First-principles data

r2SCAN+rVV10 predicts that initially bare a-HfO2 with 0.8 HBr adsorbed per nm² (in-plane supercell area: 1.20 nm2) (remark: one patch of a glass that a learned potential made) has a shift of the vacuum level from the unmodified surface, relative to the potential deep in the slab of 0.13 eV.
RPBE predicts that diffusion of a vacancy on the Al sublattice along the Σ3 [1-10] symmetric tilt GB with a (112) boundary plane in CsCl-type RhAl (remark: not checked against measurements) has a segregation energy of the defect from the RhAl lattice interior (negative = trapped at the boundary) of 0.20 eV.
r2SCAN-D4//ωB97X-D3(BJ) gives the gas-phase dissociative electron attachment e⁻ + SnMe4 → SnMe3 + CH3⁻ (remark: not checked against measurements) a thermodynamic threshold energy at 0 K of 2.83 eV.
LAK on r2SCAN geometries predicts that an O atom (bonded to 1 In, 1 Ga and 1 Zn at 1.81 to 2.07 Å) in low-density amorphous InGaZnO4 (5.53 g/cm³) (no defects, quench #2) (remark: such values missed their lab check; a learned potential made the glass) has a ¹⁷O C_Q of 4.55 MHz.
HSE06 on r2SCAN geometries gives an In atom (bonded to 6 O at 2.13 to 2.27 Å) in amorphous multicomponent oxide with In, Ga and Zn cations in a mole ratio of 2:2:1 (no defects, quench #7) (remark: such values missed their lab check, which had only other elements; a learned potential made the glass) a ¹¹⁵In nuclear quadrupole coupling constant (C_Q) of 175 MHz.
ωB97M-V//ωB97X-D3(BJ) predicts that HONO⁺ → OH⁺ + NO (gas phase) (parent molecule: nitrous acid) (remark: not checked against measurements) has a dissociation energy D_0 of 4.22 eV.
HSE06 ΔSCF on r2SCAN+rVV10 geometries predicts that an O atom (bonded to V; accepting an H bond from O) of intact adsorbed VOCl3 on (101)-oriented α-cristobalite SiO2 with a single-silanol surface concentration of 4.9 × 10¹⁴ cm⁻² (adsorbed at a surface density of 0.61 × 10¹⁴ per cm²) (remark: its lab check passed, but had no case like this) has an O 1s BE (vs. E_vac of the adsorbate-free surface, one-point calibration to experiment) of 537.70 eV and an EB(O 1s) − EB(substrate O 1s) of -0.25 eV.
LDA gives wurtzite AlN containing 16.7 at.% boron relative to total cations ((0001) thin film under -3% biaxial strain, one quasirandom Al40B8N48 supercell, monodomain state) (remark: not checked against measurements; linear only in small strains; functionals disagree widely) an e33 piezoelectric coefficient of 0.24 C/m2.
ωB97M-V//ωB97X-D3(BJ) gives the gas-phase dissociative electron attachment e⁻ + RuOBr → RuBr + O⁻ (remark: not checked against measurements; unsure, as CCSD(T) disagrees; a ground state's spin is unsure) a thermodynamic threshold energy at 0 K of 2.85 eV.
r2SCAN+rVV10//rev-vdW-DF2 predicts that the reaction Al(dmap)I2* → Al(dmap)I* + I* on Al/Ni-terminated NiAl(110) (dmap: 1-dimethylamino-2-propoxide) (remark: this method puts whole depositions too far uphill; a bond is so stretched that an adsorbate may be little more than its pieces) has a reaction energy E_rxn, non-interacting separate adsorbates of -0.68 eV.
PBE0-D3(BJ) on r2SCAN+rVV10 geometries predicts that the reaction Hf-O + H2O → Hf-OH + H-O of one molecule with one Hf-O bond in Hf2Si2O5N2 with an amorphous structure (one typical site, r(Hf–O) = 2.36 Å, CN of attacked Hf = 6 O + 1 N, CN of leaving O = 3 Hf, θ(Hf–O–Hf) = 91°, 124° from the reacting bond) (remark: the same calculation in r2SCAN+rVV10 missed its lab check on reaction energies; a learned potential made the glass; other bonds change too; the search is unsure in glasses with a metal) has a reaction energy relative to the gas-phase molecule and the pristine glass (negative = exothermic) of 0.79 eV.
r2SCAN+rVV10 gives polar α-In2Se3-type monolayer Al2Se3 covered with a monolayer of WS2 (30°-twisted 2×2-on-√3×√3 heterostructure, misfit strain in the polar layer, its tetrahedral side in contact, its dipole directed toward WS2) (remark: not checked against measurements) an interlayer binding energy of 15.21 meV Å⁻², a distance from the top atomic plane of the lower layer to the bottom atomic plane of the upper layer of 3.500 Å, an out-of-plane electrostatic potential difference Δφ, vacuum above minus below of 1.922 V and an interfacial electron transfer from the polar layer to the WS2 layer of 2.26 ×10¹² cm⁻².
rev-vdW-DF2 gives the reaction Cu(iPr-amd)* → Cu(CH3CH(CH2)NC(CH3)NCH(CH3)CH3)* + H* on Al-terminated θ-CuAl2(001) precovered with 21.9 Cu per nm² (1.83 nm² cell, iPr-amd: N,N'-diisopropylacetamidinate) (remark: this method missed its lab check on clean surfaces' barriers; the surface itself rearranges; counts from the reactant's rearranged layer; the top may be too high, as its layer is in a higher form than the reactant's; the layer is metastable; the clean surface was searched harder than the layer) a coverage-induced shift of the transition-state energy from its clean-surface value, both relative to the gas phase of -0.30 eV.
RPBE//rev-vdW-DF2 gives AlH2F on Rh(111) (remark: the same calculation in rev-vdW-DF2 missed its lab check on binding energies; a bond is so stretched that an adsorbate may be little more than its pieces) a G_ads (harmonic), 10 Pa, 200 °C of -1.74 eV, a G_ads (harmonic), 10 Pa, 300 °C of -1.50 eV and a G_ads (harmonic), 10 Pa, 400 °C of -1.26 eV.
PBEsol on HSE06 geometries predicts that a Si dangling bond (backed by two Si and one O) (charge +1; 1.0 Å into the Si from the Si/SiO2 interface at the channel's upper face; nearest its centre are Si at 0.0 Å, O at 1.6 Å and Si at 2.3 Å) in a stack of HfO2/SiO2 on Si(001) (model 2) (remark: atoms' shifts narrowly missed their lab check; one small model of the interface) has an initial-state ΔBE(Si 2p) due to the defect (single atom, lower ΔBE of 2 site types 3.9 Å from defect center) of 0.31 eV, a defect-induced chemical shift of the silicon 2p binding energy (initial state, one atom, higher-valued of 2 environments at 3.9 Å from the defect centre) of 0.39 eV, a defect-induced initial-state O 1s core-level shift for one atom 3.9 Å from the defect center of 0.27 eV, an initial-state ΔBE(Si 2p) due to the defect (single atom, lower ΔBE of 2 site types 4.0 Å from defect center) of 0.29 eV, a defect-induced chemical shift of the silicon 2p binding energy (initial state, one atom, higher-valued of 2 environments at 4.0 Å from the defect centre) of 0.41 eV and a defect-induced initial-state O 1s core-level shift for one atom 4.1 Å from the defect center of 0.28 eV.
BEEF-vdW on rev-vdW-DF2 geometries gives an ordered monolayer of the carboxylic acid C7H6O2 (R-COOH → RCOO* + H*, R = phenyl, H* on a surface anion) on bare Cu2O(111) surface (3.23 × 10¹⁴ molecules/cm², 1 per cell) (remark: this kind of calculation missed its lab check; such changes were mostly too negative; a non-stoichiometric surface may be more stable; protons moved, so the layer isn't quite the equation's product; includes a rearrangement of the surface) a vacuum level shift ΔE_vac on coating, excluding band bending of -1.73 eV.
r2SCAN+rVV10 predicts that a substrate-free ZrO2 film with a thickness of 8 cation layers, cut parallel to the (011) plane of the polar Pca21 crystal (polar axis along c, 1 NH3 adsorbed on each surface per 38 Å² cell) (remark: not checked against measurements; only metastable; rough) has a triplet–singlet energy difference (positive when the singlet is lower) of 4.1 eV.
r2SCAN+rVV10 gives the reaction Ru(EtCp)2 → C14H17Ru* + H* (by C-H scission; Ru(EtCp)2 = bis(ethylcyclopentadienyl)ruthenium) at a full inhibitor layer of iodoethane (bound by EtI → C2H4* + I* + ½ H2; 2.5 per nm²) on clean Ru(0001) (1.57 nm² periodic slab model) (remark: not checked against measurements; the inhibitors move aside, over an unknown barrier) a transition-state level, with the zero of energy at the separated reactants of 0.38 eV, an activation barrier relative to the adsorbed state of 1.36 eV, a ΔETS, inhibited minus uninhibited surface, each at its best site of 2.67 eV and a reaction energy before product desorption, relative to the separated reactants of -0.10 eV.
r2SCAN on r2SCAN+rVV10 geometries gives a Ga atom (bonded to 3 C, and to N of the surface) of intact adsorbed GaMe3 on bare AlN(10-10) surface (adsorbed at a surface density of 1.08 × 10¹⁴ per cm²) (remark: partly dissociated, with a bond stretched by over 18%; at best metastable, as a reacted form is lower) a ground-state Bader charge of Ga of 1.36 e, a Bader charge on Ga in the core-hole state, including the charge of the hole of 1.61 e and a change in adsorbate Bader electron population from the ground state to the core-hole state (overestimates electron transfer) of 0.24.
transition-state theory on r2SCAN+rVV10 predicts that the reaction O-H* + Hf(NMe2)4 → O-Hf(NMe2)3* + HNMe2 (Hf(NMe2)4 = tetrakis(dimethylamido)hafnium) at a full inhibitor layer of pyridine (bound by pyridine + H* → C5H6N*; 1.4 per nm²), less one molecule per cell, on amorphous TiO2 with 4.1 OH/nm² (1.46 nm² supercell, gas pressure 10 Pa) (remark: not checked against measurements; from a constrained structure, not a true saddle; one patch of a glass that a learned potential made; with estimated vibrations) has an Arrhenius activation energy referenced to the adsorbed state at 250 °C of 0.08 eV, a log10(ν / s⁻¹) of the reaction out of the adsorbed state at 250 °C of 13.1, a base-10 logarithm of the unimolecular rate constant from the adsorbed state in s⁻¹ at 250 °C of 12.3, a log10(k_−1/s⁻¹) for the reverse step at 250 °C of 3.1 and a lg of the reactive collision probability at the surface at 250 °C of 0.0.
r2SCAN predicts that an O atom (bonded to 2 In and 2 Zn; to 2 In and 1 Zn without the defect; 3.50 Å from the defect) at an O vacancy holding one H (charge +1; as H on metal; the missing O was bonded to 2 In and 2 Zn; nearest metals Zn at 2.0 Å, In at 2.2 Å, Zn at 2.2 Å, In at 2.3 Å and Ga at 3.7 Å) in amorphous multicomponent oxide with In, Ga and Zn cations in a mole ratio of 5:1:6 (remark: such values missed their lab check; a learned potential made the glass) has a ¹⁷O C_Q of -3.42 MHz and an EFG tensor asymmetry of 0.75.
PBEsol on r2SCAN+rVV10 geometries predicts that the Ruddlesden-Popper form of Sr3Ti2O7 ((001) film at +2% biaxial strain, space group Fmm2, the ideal Ruddlesden-Popper cell's axes a ≤ b) (remark: not checked against measurements; functionals give different space groups) has a site-averaged aa component of the O Born effective charge tensor of -2.90 e, a mean O BEC along b of -2.90 e and a mean cc component of the Born effective charge tensor of O of -2.85 e.
ωB97X-D3(BJ) gives gaseous SiH3SiH (name: silylsilylene) a Si(center)–H(ligand) distance of 1.520 Å, a Si–Si distance of 2.366 Å and a H-Si-Si angle (at the central atom) of 88 degrees.
a collision-limit estimate on ωB97M(2)//PBE0-D3(BJ) with Lindemann falloff predicts that the gas-phase reaction TiCpCl3 → TiCl3 + Cp (remark: not checked against measurements) has a lg(k_upper / s⁻¹) at 300 °C, 100 Pa of N2 of -10.7.
HSE06-D3(BJ)//r2SCAN+rVV10 predicts that the reaction SiCl4(g) + H* → SiCl3* + HCl(g) (exchange with a surface group; the two bonds swap partners) at a surface Ge atom on H/Ge(111) (1.25 nm² simulation cell) (remark: not checked against measurements) has an Ea from the adsorbed state of 2.24 eV, a ΔE‡ measured from the infinitely separated reactants of 1.85 eV, a barrier for the back reaction of the adsorbed products of 2.01 eV and an energetic span δE, max(Ej − Ei) with state j after state i, desorption included of 2.24 eV.
one-shot HSE06 on r2SCAN+rVV10 orbitals and geometries gives an M-phase (P21/c) Hf0.5Zr0.5O2 (110) film with 6 layers of metal ions and vacuum on both sides (alternating Hf and Zr planes, bare surfaces) (remark: this method missed its lab check; the k-mesh can miss a band edge) an ionization energy from the bulk VBM averaged over both surfaces of 6.84 eV.
r2SCAN-D4//ωB97X-D3(BJ) predicts that the gas-phase dissociation HfPh(OMe)3 → Hf(OMe)3 + Ph (remark: not checked against measurements) has a bond strength (BDE, 0 K) of 3.57 eV.
r2SCAN+rVV10 gives adsorbed Ru cluster of size n = 2 on Cu(100) (most favorable adsorption geometry found, cluster unreacted with the surface) (remark: this method missed its lab check) an energy gain per atom on clustering of isolated adatoms (positive if clustering is favourable) of 0.66 eV, an E_detach (one atom to an isolated adatom) of 1.32 eV, a formation energy per metal atom (reference: bulk metal) of 2.16 eV and an energy released per atom on forming the adsorbed cluster from free gas-phase atoms (positive if exothermic) of 4.51 eV.
scalar-relativistic r2SCAN predicts that the Ne–Cs pair (neutral atoms, isolated) (state: lowest found, energy reference: free atoms) (remark: not checked against measurements) has an interatomic potential at 0.2 Å of 9724.2 eV, an interatomic potential at 0.25 Å of 5993.0 eV, an interatomic potential at 0.3 Å of 3981.2 eV, an interatomic potential at 0.4 Å of 1975.0 eV, an interatomic potential at 0.45 Å of 1428.8 eV and an interatomic potential at 0.5 Å of 1057.7 eV.
ωB97M-V//ωB97X-D3(BJ) predicts that gaseous InMe2(NMe3) (name: dimethyl(trimethylamine)indium) has a cation energy change on optimisation from the neutral molecule's geometry of -1.05 eV and an energy of the optimised anion relative to the vertically formed anion of -0.48 eV.
ωB97M-V//ωB97X-D3(BJ) predicts that the gas-phase dissociative ionization e⁻ + InCl2(NHtBu) → InCl(NHtBu) + Cl⁺ + 2 e⁻ (remark: not checked against measurements) has a thermodynamic threshold energy at 0 K of 16.89 eV.
r2SCAN+rVV10 gives the reaction Zr* + F* + CH4(g) → Zr(CH3)* + HF(g) at a top Zr atom (originally bonded to 6 F) on β-ZrF4(-111) (1.80 nm² cell) (remark: not checked against measurements) a ΔE of ligand uptake of 2.50 eV.